Formula & Space group & System & Functional & Remark & Result \\
\hline
triclinic WCrCl$_{4}$F$_{2}$ & P$\bar{1}$ & - & HISS & - & maximum site-projected spin moment 3.245 μB \\
orthorhombic TiHfZrO & Immm & - & DFT (LDA) & doubtful: it includes the strain energy of another functional's geometry & formation energy per atom -1.64 eV atom⁻¹ \\
orthorhombic Hg$_{3}$BeS$_{2}$Se$_{2}$ & Fmm2 & ε$_{biax}$ = +2% in the (001) plane, all other strains zero & SevenNet-0+D3(BJ) (machine-learned potential) & - & lowest q = 0 optical phonon frequency ν$_{opt}$ (minus sign if imaginary) 23.81 cm^-1 \\
trigonal AlLiCs$_{2}$F$_{6}$ & P$\bar{3}$m1 & - & TM & - & V/N 15.9 Å³/atom \\
MgPt2Zn3 & Cmmm & - & HSEsol & - & density of states within about 0.4 eV of the Fermi energy 0.259 states/eV per atom \\
Ga2AlAsSb2 & P3m1 & +2.25% uniaxial strain along [0001], other dimensions held & DFT-r2SCAN & - & density of states within about 0.2 eV of the Fermi energy 0.020 states/eV per atom; E$_{strained}$ − E$_{unstrained}$ 5.065 meV/atom; uniaxial stress (tension positive) 2.621 GPa \\
rhombohedral TiBa$_{3}$S$_{4}$O & R3m & - & DFT-r2SCAN & - & formation energy per atom -2.33 eV atom⁻¹ \\
hexagonal NbTiSiC & P$\bar{6}$m2 & - & PET-OMat-S (machine-learned potential) & without LO-TO splitting & ω$_{max}$(Γ) 623 cm^-1 \\